First-principles data

| Crystal | Space group | Theory | Result |
|---|---|---|---|
| InSb<sub>3</sub>Se<sub>6</sub> | P2<sub>1</sub>/m | HSE06+D3 | calculated least direct gap 0.88 eV; calculated band gap with spin-orbit coupling 0.81 eV; density 6.03 g/cm³; energy above competing phases 18 meV/atom |
| La7Y24GaO48 | R-3 | DFT-HSE06 | calculated band gap 5.2 eV |
| Cd<sub>2</sub>TeSe | P-4m2 | r2SCAN+rVV10 | elongation of the equilibrium shape 1; flatness of the equilibrium shape 1.009; share of the equilibrium shape on its main form of face 64 %; mean surface energy of the equilibrium shape 0.40 J/m²; formation energy of a 5 nm particle -0.506 eV per atom; sphericity of the equilibrium shape 0.92 |
| Ir3Si4 | Pnma | DFT-r2SCAN | shear modulus 109 GPa; Young's modulus 281 GPa |